Task: estimate the r²SCAN result for cubic platinum dialuminide (PtAl<sub>2</sub>) (Fm-3m, no. 225) (cubic fluorite, shear plane (001), shear direction [110], all other σ<sub>ij</sub> = 0) (remark: past the first instability in r2SCAN).
Answer: lowest phonon frequency on a small supercell's q-grid at shear strain γ = 10.5% (zone-center acoustic modes omitted, negative for an unstable mode) -0.27 THz, lowest phonon frequency on a small supercell's q-grid at shear strain γ = 14% (zone-center acoustic modes omitted, negative for an unstable mode) -1.28 THz, lowest phonon frequency on a small supercell's q-grid at shear strain γ = 17.5% (zone-center acoustic modes omitted, negative for an unstable mode) -1.81 THz, lowest phonon frequency on a small supercell's q-grid at shear strain γ = 28% (zone-center acoustic modes omitted, negative for an unstable mode) -2.45 THz and lowest phonon frequency on a small supercell's q-grid at shear strain γ = 42% (zone-center acoustic modes omitted, negative for an unstable mode) -3.18 THz

Task: estimate the r²SCAN result for tetragonal tin (Sn) (I4<sub>1</sub>/amd, no. 141) (β-Sn-type lattice sheared on (110) toward [001], with every other stress component relaxed) (remark: past the first instability in r2SCAN).
Answer: lowest phonon frequency on a small supercell's q-grid at shear strain γ = 10.5% (zone-center acoustic modes omitted, negative for an unstable mode) 0.52 THz